Within ωB97M-V/SMD//B3LYP-D4, the transition state in the aqueous cleavage of the Hf-O bond of Hf(OH)3-OY(OH)2(H2O) (a cluster model of doped or mixed HfO2) by acid hydrolysis with H3O⁺ (3 further explicit waters, etchant at 1 mol/L, hydrolysis; at this point: Hf-O breaks and H transfer) is found to have a Wiberg bond order between the central Hf and the leaving O of 0.08, a central Hf atomic charge (IAO) of 1.79 e and an IAO-derived partial atomic charge on the O being displaced of -0.84 e. the decomposition of adsorbed Al(acac)Cl into adsorbed AlCl and adsorbed acetylacetonate on CoAl(110) with Al/Co termination (acac: acetylacetonate) was studied in harmonic transition-state theory on rev-vdW-DF2 (remark: this method missed its lab check on barriers; DFT didn't follow the whole path), where its base-10 logarithm of the per-site reverse rate constant in s⁻¹ at 300 °C and unit coverages equals 10.5. gaseous 1,3-C4F6⁺ (doublet, cation of: hexafluoro-1,3-butadiene) was studied in ωB97X-D3(BJ), where its least positive Hirshfeld partial charge among the fluorine atoms equals 0.02 e, its max. Hirshfeld charge on one F atom equals 0.06 e, its least positive Hirshfeld partial charge among the carbon atoms equals 0.08 e, its max. Hirshfeld charge on one C atom equals 0.28 e, its minimum stockholder (Hirshfeld) spin population at an individual F atom equals 0.02 and its maximum Hirshfeld spin population ρs(F) equals 0.07. Within r²SCAN, a single Ca interstitial in bond-switching amorphous SiO2 of ordinary density (charge state +1, ground-state site in each structural model, averaged over models) (remark: this method missed its lab check; the glass is a bond-switching model) is found to have a nearest-neighbor distance of Ca of 2.28 Å. Within rev-vdW-DF2, surface-bound CHC on the mixed Hf/N-terminated (100) plane of HfN (periodic surface cell of 1.03 square nanometres) (remark: not checked against measurements; the surface itself rearranges; the program warned about an electronic state) is found to have an average formation energy per adsorbed species at 8.8 per square nanometre, relative to CH4 and H2 in the gas phase of 3.48 eV, an average formation energy per adsorbed species at 9.7 per square nanometre, relative to CH4 and H2 in the gas phase of 3.64 eV and an average formation energy per adsorbed species at 10.7 per square nanometre, relative to CH4 and H2 in the gas phase of 3.79 eV. Within r²SCAN+rVV10, Ce-doped tetragonal ZrO2 (P42/nmc) with 6.25% of the cation sites substituted (coherent with the (001) plane of the polar phase at -2% biaxial strain, in its own most stable orientation, one SQS supercell (Zr30Ce2O64)) is found to have a volume per cation of 33.24 Å³ and a mean biaxial stress (tension positive) of -7.2 GPa. A Si dangling bond (backed by three Si, a model of the Pb1 centre) (charge +1; 1.4 Å into the Si from the interface; nearest its centre are Si at 0.0 Å, Si at 2.3 Å and Si at 2.3 Å) in a stack of SiO2 on (001) silicon (model 2) was studied in PBEsol on HSE06 geometries (remark: atoms' shifts narrowly missed their lab check; one small model of the interface), where its defect-induced Si 2p core-level binding-energy shift without final-state effects, for an individual atom 3.4 Å from the defect centre equals 0.53 eV, its initial-state O 1s core-electron binding energy shift (ΔCEBE) induced by the defect on one atom lying 3.5 Å from its centre, the lower in value of 2 classes at that radius equals 0.25 eV, its initial-state O 1s core-level shift (CLS) in binding energy due to the defect for a single atom at 3.5 Å from its centre (higher in value of 2 inequivalent sites there) equals 0.44 eV, its defect-induced Si 2p core-level binding-energy shift without final-state effects, for an individual atom 3.8 Å from the defect centre equals 0.36 eV, its defect-induced O 1s core-level binding-energy shift without final-state effects, for an individual atom 3.9 Å from the defect centre equals 0.26 eV and its initial-state contribution to the defect-induced Si 2p binding-energy shift ΔEB, averaged over 3 atoms at a distance of 3.9 Å from the defect center equals 0.32 eV. An In atom (bonded to 6 O; 3.87 Å from the defect) at interstitial H (charge -1; as a hydroxyl; nearest metals In at 2.6 Å, In at 2.6 Å, In at 3.2 Å, Ga at 3.3 Å and Zn at 3.7 Å) in amorphous indium gallium zinc oxide with an atomic ratio of In:Ga:Zn = 3:1:1 was studied in r²SCAN (remark: not checked against measurements; a learned potential made the glass; metals trap two of the electrons, and in HSE06 such forms are almost never as stable as charge +1; without the cell's charged background, about 0.2 eV higher per unit of positive charge; with the core hole its sign may differ), where its initial-state chemical shift of the In 1s binding energy from its mean in the defect-free film equals -0.15 eV and its initial-state In 1s core-level binding energy shift relative to the same atom in the defect-free structure equals -0.26 eV. polar orthorhombic (Pca21) HfO2 with La on 3.12% of the cation sites, Gd on 3.12% of the cation sites and compensating vacancies on 1.56% of the O sites (stress-free, one quasi-random Hf30LaGdO63 cell) was studied in DFT-LDA, where its mean static dielectric constant at fixed strain equals 21.6, its εaa(0) at fixed strain, a being the long axis equals 19.6, its clamped static relative permittivity along b equals 23.1 and its εc at fixed strain (static, polar axis) equals 22.2. Within rev-vdW-DF2//r²SCAN+rVV10, the reaction O-H* + Ru(chd)(CO)3 → O-Ru(CO)3(chd·H)* (Ru(chd)(CO)3 = tricarbonyl(1,3-cyclohexadiene)ruthenium) on amorphous MoO3 with 4.1 OH per nm² (a model of molybdenum's native oxide) (1.46 nm² cell) (remark: r2SCAN+rVV10 missed its lab check on barriers; an electron probably moves on adsorption; one patch of a glass that a learned potential made) is found to have an activation barrier from the adsorbed state of 0.97 eV. Within optB88-vdW//rev-vdW-DF2, the conversion of adsorbed CH3CH2OH and adsorbed chlorine into adsorbed CH3CH2O and adsorbed HCl on Ni(111) (remark: the same calculation in rev-vdW-DF2 missed its lab check) is found to have an energy barrier measured from the isolated adsorbed reactants of 1.27 eV. Within PBE0-D3(BJ), gaseous (CH3)2NNH2 is found to have a permanent electric dipole moment of 1.53 D, a HOMO energy of -6.44 eV, a calculated ΔE_HOMO-LUMO of 6.20 eV, a ZPE of 287.3 kJ mol⁻¹ and a S⦵ at 298 K of 300 J/(mol K). the reaction SiHCH3* → CH3* + SiH* on Ru(0001) was studied in harmonic transition-state theory on r²SCAN+rVV10//rev-vdW-DF2 (remark: the same calculation in rev-vdW-DF2 missed its lab check on barriers; the barrier may be far too high, as the path may not begin at the reactant's lowest pose), where its base-10 logarithm of the per-site reverse rate constant in s⁻¹ at 300 °C and unit coverages equals 6.1. Within r²SCAN-D4//ωB97X-D3(BJ), the gas-phase dissociative ionization e⁻ + AsH2(tBu) → AsH2 + tBu⁺ + 2 e⁻ (remark: not checked against measurements) is found to have a thermochemical threshold at 0 K of 8.90 eV. Within optB88-vdW//rev-vdW-DF2, atomic H adsorbed on Si-terminated CoSi2(111) precovered with 4.0 (Cp) per nm² (1.49 nm² cell) (remark: the same calculation in rev-vdW-DF2 missed its lab check on clean surfaces) is found to have a formation energy with H2(g) as the reference state of -0.42 eV. Within rev-vdW-DF2, oxygen outdiffusion at the tungsten (110) surface (1.8 O atoms/nm², from its most stable site 2.15 to 4.3 Å deep to that on the surface) is found to have an overall energy barrier without zero-point correction of 0.56 eV, a ZPE(TS) − ZPE(IS) of -0.02 eV and a preexponential factor A at 300 °C of 7.3e+12 s⁻¹. Within B3LYP-D4/C-PCM, transition state 2 of the aqueous Si(NHSiH3)2(OH)-NHSiH3 + H3PO4 reaction (Si-N cleavage, silicon nitride cluster model) (3 further explicit waters, etchant at 1 mol/L, associative path; at this point: H transfer) is found to have a Si–N distance to the leaving group of 1.807 Å and a modulus of the imaginary frequency ωi of 953 cm⁻¹. Within HSE, F_i in a-In-Ga-Zn-O (In:Ga:Zn = 2:1:1) (electron chemical potential at the CBM, ½F2 as the reservoir) (remark: a learned potential made the glass; not checked against measurements) is found to have a standard deviation of the site-dependent formation energy for the charge state q = -1 of 0.19 eV. CCO(ads) → C2(ads) + O(ads) on the Co(0001) surface was studied in harmonic transition-state theory on optB88-vdW//rev-vdW-DF2 (remark: the same calculation in rev-vdW-DF2 missed its lab check on barriers), where its log10(k1/s⁻¹), forward step, T = 200 °C equals -8.3, its log10(k1/s⁻¹), forward step, T = 300 °C equals -4.8, its log10(k1/s⁻¹), forward step, T = 400 °C equals -2.3 and its base-10 logarithm of the per-site reverse rate constant in s⁻¹ at 300 °C and unit coverages equals -2.9. Within r²SCAN, an O atom (bonded to 1 In, 1 Ga and 1 Zn; 3.54 Å from the defect) at an O vacancy holding two H (charge +2; as one H on metal and a hydroxyl; the missing O was bonded to 2 Ga and 1 Zn; nearest metals Ga at 2.0 Å, Zn at 2.1 Å, Ga at 2.5 Å, Ga at 3.1 Å and In at 3.4 Å) in amorphous InGaZnO4 (remark: not checked against measurements; a learned potential made the glass; without the cell's charged background, about 0.2 eV higher per unit of positive charge; with the core hole its sign may differ) is found to have an initial-state chemical shift of the O 1s binding energy from its mean in the defect-free film of -0.01 eV and an initial-state O 1s core-level binding energy shift relative to the same atom in the defect-free structure of 0.17 eV. SrTl2 in P6_3/mmc (cell and coordinates from the r²SCAN meta-GGA) was studied in LAK, where its ρ₀λ product along a (constant mean free path approximation) equals 49.5 ×10⁻¹⁶ Ω m², its ρ₀λ product along c (constant mean free path approximation) equals 57.7 ×10⁻¹⁶ Ω m² and its resistivity times electron mean free path (same λ for all states, from the directional mean of the conductivity) equals 52.0 ×10⁻¹⁶ Ω m². An O atom (bonded to 2 In and 1 Ga at 1.85 to 2.21 Å) in amorphous In-Ga-O with In:Ga = 3:1 (pristine structure from quench run 4) was studied in r²SCAN with semicore states (remark: such values missed their lab check; a learned potential made the glass), where its ¹⁷O quadrupolar coupling constant C_Q equals 4.89 MHz. a free pair of neutral indium and mercury atoms (lowest electronic state found, relative to the separated-atom limit) was studied in scalar-relativistic r²SCAN (remark: not checked against measurements), where its pair potential V(r) at r = 2.6 Å equals -0.150 eV and its pair potential V(r) at r = 2.8 Å equals -0.301 eV. Within PBE0-D3(BJ), gaseous Nb((CH3)3CN)(N(CH3)2)3 is found to have a shortest Nb–N(ligand) distance from the central Nb of 1.763 Å, a max. Nb-N bond length in the coordination sphere of the central Nb of 2.015 Å, an IAO atomic charge at the Nb center of 1.36 e and a partial atomic charge of the central Nb by Bader partitioning of 2.40 e. the gas-phase dissociative electron attachment e⁻ + ScCl3(NHMe2) → ScCl2(NHMe2) + Cl⁻ was studied in r²SCAN-D4//ωB97X-D3(BJ) (remark: not checked against measurements), where its thermochemical threshold at 0 K equals 1.85 eV. Within PBE0-D3(BJ), the gas-phase reaction ZrF2Cl2 → ZrFCl2 + F is found to have a R(Zr-F_LG) in the reactant, LG = leaving group of 1.878 Å, a sum of Wiberg-Mayer bond orders to the leaving ligand of 0.88, a relaxed bond force constant k_relaxed for the bond that dissociates of 421 N/m, a sum of Bader atomic charges over the leaving ligand in the reactant of -0.68 e and a vertical electronic dissociation energy (unrelaxed fragments) of 651 kJ mol⁻¹. A complex of a missing O atom and a missing O atom in alpha-quartz silica (charge +2, atom: O with 3 Si at 1.77 to 1.81 Å, 1.8 Å from the defect) was studied in r²SCAN (remark: the vacancy's electrons may be shared out unevenly), where its ground-state Bader charge of O equals -1.65 e and its Bader charge difference Δq of O (defective minus pristine crystal) equals -0.03 e. Within RPBE, atomic Sc(ads) on the Sc/Si-terminated (001) plane of CrB-type ScSi (ideal bulk-truncated surface) (remark: not checked against measurements; uses lower magnetic states in which it wasn't relaxed) is found to have an E_f^eff at 300 °C (relative to stoichiometric bulk) of 1.39 eV. An interstitial H atom in polar orthorhombic zirconium dioxide was studied in r²SCAN with HSE06 band edges (remark: a lower state may be missing; the host's gap may be too narrow), where its transition level ε(+1/−1) measured from the VBM equals 3.87 eV and its transition level ε(+1/−1) measured down from the CBM equals 1.63 eV. the reaction BH2(NH2)(g) + e⁻ → BH2⁺(g) + NH2(g) + 2e⁻ was studied in B2GP-PLYP-D3(BJ)//ωB97X-D3(BJ) (remark: not checked against measurements), where its thermochemical threshold at 0 K equals 14.17 eV. SiH4 adsorbed on θ-TaN(0001), with a full layer of NH in the places of the next N (coverage 1.12 per nm², intact) was studied in r²SCAN+rVV10 (remark: not checked against measurements; an idealized termination), where its adsorbate binding energy Eb (more negative = stronger binding) equals -0.22 eV. the reaction Mo(N(CH3)2)3(NH2)* → Mo(HN(CH3)2)(N(CH3)2)2(NH)* on Mo/N-terminated β-Mo2N(001) was studied in rev-vdW-DF2 (remark: this method missed its lab check), where its activation barrier relative to the adsorbed reactant equals 1.46 eV.